Simulation summary

Calculations on NbSe7F48 [R-3] with r2SCAN yield a calculated energy band gap of 0.2 eV.